DFT results

SiH4/Ge(110):H, with each top-layer Ge bonded to a single H, coverage 0.74 per nm², intact / RPBE-D3//r2SCAN+rVV10 (remark: not checked against measurements) / binding energy to the surface (negative if bound): -0.15 eV
H-capped Si(111) (every first-layer Si bearing a single H), ordered monolayer of the alkyne C14H26 (Si-H* + R-C≡CH → Si-CH=CHR*, R = dodecyl), 3.13 molecules per nm², 2 per cell / rev-vdW-DF2 (remark: this kind of calculation missed its lab check; such tilts were far too large) / average cant angle of the tails, measured from the surface normal: 57 deg
hafnium–bismuth neutral-atom pair in isolation, lowest electronic state found, spin-unrestricted / scalar-relativistic r2SCAN / number of excess majority-spin electrons at a distance of 0.45 Å: 1 / number of excess majority-spin electrons at a distance of 0.5 Å: 1 / number of excess majority-spin electrons at a distance of 0.6 Å: 1 / number of excess majority-spin electrons at a distance of 0.7 Å: 1 / number of excess majority-spin electrons at a distance of 0.8 Å: 1 / number of excess majority-spin electrons at a distance of 0.9 Å: 1
the gas-phase reaction AlMe3 + NH3 → AlMe2(NH2) + CH4 / transition-state theory on ωB97M-V//PBE0-D3(BJ) (remark: not checked against measurements; the barrier from the reactants' complex may be much higher) / common logarithm of the pseudo-unimolecular rate constant in s⁻¹ at 200 °C with the co-reactant at 100 Pa: 0.0 / common logarithm of the pseudo-unimolecular rate constant in s⁻¹ at 300 °C with the co-reactant at 100 Pa: 0.5 / common logarithm of the pseudo-unimolecular rate constant in s⁻¹ at 400 °C with the co-reactant at 100 Pa: 0.9
non-crystalline InGaZnO4 with 6.9 surface OH groups per square nanometer, HfCl4 adsorbed on a full inhibitor layer of (dimethylamino)trimethylsilane (bound by SiMe3(NMe2) + H* → SiC3H9* + C2H7N; 3.4 per nm²), less one molecule per cell,, 1.16 nm² cell, gas at 10 Pa / transition-state theory on rev-vdW-DF2//r2SCAN+rVV10 (remark: not checked against measurements; it binds more strongly between the inhibitors; one patch of a glass that a learned potential made; the slab has a lower form; with estimated vibrations) / log10 of the equilibrium site occupancy (fraction of sites) by the intact molecule at 250 °C, neglecting reactions: -9.3
ion-pair production in the gas phase (e + MnCl2 → MnCl⁺ + Cl⁻ + e) / PBE0-D3(BJ)//ωB97X-D3(BJ) (remark: not checked against measurements) / Eth (thermochemical, 0 K): 8.82 eV
β-Ga2O3 (space group C2/m) doped with 1.6×10²¹ cm⁻³ W (4.17% substitution on the Ga sublattice), periodic array of neutral dopants, site beside 6 O, at the undoped r2SCAN lattice, site symmetry m, no spin-orbit coupling / LAK on r2SCAN geometries (remark: not checked against measurements; dopant states pin the Fermi level, so the carrier count is an estimate) / calculated mean energy of the majority-spin W d level in the gap (above the valence band edge): 3.03 eV / calculated bottom of the majority-spin W d level in the gap (above the valence band edge): 2.98 eV / calculated top of the majority-spin W d level in the gap (above the valence band edge): 3.07 eV / filling of the majority-spin W d level in the gap: 100 % / share on W of the majority-spin W d level in the gap: 80 %
clean W(110) surface, reaction Hf(OiPr)4 → C12H27HfO4* + H* (by C-H scission; Hf(OiPr)4 = tetraisopropoxohafnium) at a full inhibitor layer of aniline (bound by aniline → C6H6N* + ½ H2; 2.0 per nm²), 1.48 nm² cell / r2SCAN+rVV10 / dTS(C–H), reacting atoms: 1.39 Å / dTS(H–W), reacting atoms: 1.83 Å / dTS(C–W), reacting atoms: 2.52 Å
W(C5H5)(CO)3H as a crystalline solid, molecular crystal, space group P21/c, 4 formula units per primitive cell / rev-vdW-DF2 / ρ_calc: 2.635 g/cm³ / lattice constant along the unique axis: 10.940 Å / lowest optic mode frequency at the Brillouin-zone centre: 22 1/cm
gas-phase ligand-exchange TS for ZrCl4 + SiH2Cl2 → ZrHCl3 + SiHCl3, singlet path / ωB97X-D3(BJ) / d(Zr–Cl) of the breaking bond: 2.57 Å / Mayer bond order (MBO) of the Zr–Cl bond being broken: 0.54 / d(Si–H) of the breaking bond: 1.58 Å / Mayer bond order (MBO) of the Si–H bond being broken: 0.61 / forming Zr–H bond length: 2.03 Å / Mayer's bond order for the nascent zirconium-hydrogen bond: 0.31
RhAl (#221), Al interstitial (Al_i), Al-Rh dumbbell on Rh's site, oriented about ⟨1-10⟩ / RPBE + dilute-defect thermodynamics (remark: not checked against measurements) / effective formation energy at 300 °C in the stoichiometric crystal: 7.24 eV / apparent defect formation energy at 300 °C, 0.2 at.% excess Al: 6.49 eV / apparent defect formation energy at 300 °C, 0.2 at.% excess Rh: 8.00 eV
α-quartz GeO2 (#152), interstitial Mo (Mo_i) / r2SCAN with HSE06 band edges (remark: a lower state may be missing; less sure for a partly filled d or f shell; an unsure finite-size correction; the carriers may be the host's own; a charge may not be stable; the host's gap may be too narrow) / (+6/+5) transition level above the valence band: 0.66 eV / (+6/+5) transition level below the conduction band: 4.82 eV
zincblende InP, P-site vacancy (VP), charge +2, spin 1/2, about C3v symmetry, nucleus: P with 4 In at 2.51 to 2.59 Å, 2.51 Å from the atom with the most spin, mean of 6 alike / DFT-HSE06 (remark: this charge is never the stable one) / site spin magnetisation (Voronoi-cell integration): 0.016 electrons / p contribution to the site's PAW-sphere spin magnetisation: 0.006 electrons / d contribution to the site's PAW-sphere spin magnetisation: 0.001 electrons
O vacancy near the interface of a-Al2O3 on In2O3(001) in the bixbyite (Ia-3) structure, 4.7 Å into the bixbyite In2O3 from interface 1, at a site bonded to 4 In / TASK (remark: one site in one model; the same calculation in HSE06 missed its lab check) / U_eff = E(q+1) + E(q−1) − 2E(q) at q = +1: 0.12 eV
F-adsorbed Ru(0001) (θ = 23.8 F/nm², initially adsorbate-free surface), reaction HF(g) → F(surface) + 1/2 H2(g), 0.76 nm² cell / rev-vdW-DF2//r2SCAN+rVV10 (remark: r2SCAN+rVV10 missed its lab check; a rebuilt layer, which a real surface needn't reach) / mean reaction energy between zero coverage and this coverage: 0.26 eV
H2 adsorbed on Mo(110) precovered with 5.3 Cl per nm², 1.12 nm² cell / RPBE//rev-vdW-DF2 (remark: the same calculation in rev-vdW-DF2 missed its lab check on clean surfaces; it may split as it lands) / ΔE_ads relative to the clean surface (positive = weaker adsorption): 0.34 eV
free-standing h-BN monolayer with one N vacancy and one O atom on its surface, the relaxed defect's two sides differ, and one is called the upper / rev-vdW-DF2 on r2SCAN+rVV10 geometries (remark: barely checked against measurements) / energy released on binding the free atom at its most stable site: 9.30 eV / energy relative to ½ O2 (at its deepest site): -6.24 eV / energy relative to an adatom on the pristine sheet (at its deepest site): -7.36 eV
aqueous TiF3-OTi(OH)3 + HF2⁻ reaction (Ti–O cleavage, TiO2 cluster model), 3 further explicit waters, etchant at 1 mol/L, a path on which the metal first binds the new group / ωB97M-V/SMD//B3LYP-D4 (remark: this method missed its lab check; the metal has fewer neighbors than in many solids, so may react far more easily than its film; the metal may hold too few waters; ωB97M-V's barriers on metals are below measured ones; forms with a further bridge, which can be much lower, were left out) / Gibbs energy of activation at 25 °C taken as the largest increase from the reactants or any preceding minimum: 44.4 kJ/mol / log10 of the reaction rate per bond in 1/s from the Eyring equation at 25 °C with 1 M etchant: 5.0
Gd_Hf at the head-to-tail 90° (011) DW in o-HfO2 (Pca21), a twin that exchanges b and c, by the operation (a,c,b), charge -1, defect at (0.5, 0.5, 0) of the non-polar parent's cell, one defect per 74 Å² of wall, wall moving with oxygen staying in its cation tetrahedron / r2SCAN on r2SCAN+rVV10 geometries (remark: not checked against measurements; the periodic cell distorts the wall's potential step; the wall slides freely from some places; no true barrier, as the top lies below an end in this method; uncorrected for its images' field, which can attract the wall) / activation energy for the domain wall to step through the defect (easier direction): -0.001 eV / energy barrier for the domain wall to step through the defect in the harder direction: 0.160 eV
N_O defect in a-In-Ga-Zn-O with a cation ratio of In:Ga:Zn = 3:1:1, at an O site originally bonded to Zn at 1.92 Å, In at 2.06 Å, In at 2.08 Å, Fermi level at the conduction band minimum, against ½N2 and ½O2 / DFT-HSE06 (remark: a learned potential made the glass; not checked against measurements, and a related check on crystals missed; a single hole may be bound too weakly; one site in one model) / E_f (q = 0): 4.55 eV
a-InGaZnO (In:Ga:Zn = 3:1:2), In atom (bonded to 5 O; 3.56 Å from the defect) at an O vacancy (charge +2; the missing O was bonded to 1 In, 1 Ga and 2 Zn; nearest metals Zn at 2.0 Å, Zn at 2.3 Å, In at 2.6 Å, Ga at 2.6 Å and In at 3.3 Å) / HSE06 on r2SCAN geometries (remark: such values missed their lab check, which had only other elements; a learned potential made the glass) / ¹¹⁵In quadrupole coupling C_Q (eQV_zz/h): 208 MHz
aqueous cleavage of the In-O bond of In(OH)2(H2O)-OZn(OH)(H2O)2 (a cluster model of an oxide of In, Ga, Zn or Sn, such as IGZO or ITO) by water, 3 further explicit waters, in pure water, hydrolysis / PBE0-D3(BJ)/SMD//B3LYP-D4 (remark: this method missed its lab check; the change with temperature is unreliable; the metal has fewer neighbors than in many solids, so may react far more easily than its film; the metal may hold too few waters; ωB97M-V's barriers on metals are below measured ones; forms with a further bridge, which can be much lower, were left out) / per-bond log10 TST rate (rate in s⁻¹) in water alone at T = 80 °C: 7.1 / per-bond log10 TST rate (rate in s⁻¹) in water alone at T = 160 °C: 6.9
initially bare wurtzite ZnO(10-10), after replacing 6.0 O per nm² by 2 Br each, 1.34 nm² cell / r2SCAN+rVV10 / number of severed backbonds in the slab cell: 0.0
charge-compensated Cr-doped tetragonal ZrO2 (P42/nmc) with Cr on 6.25% of cation sites and vacancies on 1.56% of O sites, stress-free, one quasi-random Zr30Cr2O63 cell / r2SCAN+rVV10 (remark: this method missed its lab check) / one third of the trace of the static dielectric tensor at fixed strain: 48.8 / smallest principal static relative permittivity, strain-clamped: 18.8 / intermediate principal static dielectric constant (strain-clamped): 63.4 / greatest principal value of the static relative permittivity tensor at zero strain change: 64.2
(0001) surface of β-Si3N4 with NH2 and NH coverages of 6.0 and 6.0 nm⁻², F atom (no bond to the surface; accepting 3 H bonds from N) of reacted ClF3 (split into ClF2 (with no bond to the surface) and F (on N)), coverage 0.67 per nm² / PBEsol ΔSCF on r2SCAN+rVV10 geometries (remark: its lab check passed, but had no case like this; other products may be lower) / F 1s core ionization energy (relative to the vacuum level of the surface with no adsorbate, calibrated using one experimental peak): 687.68 eV
gas-phase reaction TaF5(CO) → TaF5 + CO / ωB97M-V//PBE0-D3(BJ) (remark: not checked against measurements) / enthalpy of bond dissociation at 298 K: 35.2 kJ/mol / reaction Gibbs free energy at 298 K and 1 bar: -6 kJ/mol / reaction Gibbs free energy at 500 K and 1 bar: -35 kJ/mol / reaction Gibbs free energy at 700 K and 1 bar: -63 kJ/mol
gaseous TaHF2⁻, doublet, anion of: difluorohydridotantalum / ωB97X-D3(BJ) / Hirshfeld charge of the tantalum atom: -0.18 e / Hirshfeld charge of the hydrogen atom: -0.21 e / per-atom F Hirshfeld charge: -0.30 e / Hirshfeld spin population on the Ta atom: 0.96 / Hirshfeld spin population on the H atom: 0.03 / Hirshfeld spin population on each F atom: 0.00
Ir(111)-(2×2)-O (θ = 1/4, fcc sites), C atom (bonded to 2 H and 2 C; 4.1 Å above the adsorbate-free surface's top heavy atom) of intact adsorbed Ru(EtCp)2, coverage 0.98 per nm² / r2SCAN ΔSCF on r2SCAN+rVV10 geometries (remark: not checked against measurements; partly dissociated, with a bond stretched by over 18%; the hole is probably overscreened in this small cell; a charge-transfer final state, so the main line may lie higher) / core-level C 1s binding-energy shift (relative to C bonded to 2 H and 2 C in gaseous Ru(EtCp)2, after adding the adsorbate-free surface's work function): 1.12 eV / final-state (screening) part of the C 1s shift (relative to C bonded to 2 H and 2 C in gaseous Ru(EtCp)2, after adding the adsorbate-free surface's work function): -0.88 eV
the aqueous conversion of [Cu(C2H3O2)(OH)(H2O)3] (square pyramidal, doublet, ligand bound by 1 carboxyl O) to [Cu(C2H3O2)(OH)(H2O)2] (square pyramidal, doublet, ligand bound by 2 carboxyl O), balanced by liquid water; ligand, in any protonation state: acetate / r2SCAN-D4/SMD//B3LYP-D4 with no outer waters (remark: not checked against measurements) / standard Gibbs energy change at 25 °C: 3.4 kJ/mol
a-InGaZnO (In:Ga:Zn = 5:1:6), Zn atom (bonded to 4 O; 3.79 Å from the defect) at interstitial H (charge -1; as H on metal; nearest metals In at 2.1 Å, In at 2.2 Å, In at 2.2 Å, In at 2.9 Å and Zn at 2.9 Å) / HSE06 on r2SCAN geometries (remark: such values missed their lab check; a learned potential made the glass; usually not the lowest form at this charge) / ⁶⁷Zn quadrupole coupling constant (C_Q): 17.1 MHz
SiH3OC(CH3)(CHC(CH3)(O))* → acac* + SiH3* on Ni/Si-terminated NiSi(111), acac: acetylacetonate / RPBE//rev-vdW-DF2 / energy of the activated complex relative to the reactant in the gas phase: 0.09 eV
the gas-phase reaction WOI → WO + I / RPBE//PBE0-D3(BJ) (remark: not checked against measurements; spin-orbit coupling is treated only roughly; a ground state's spin is unsure) / ΔH_rxn at 298 K: 293.1 kJ/mol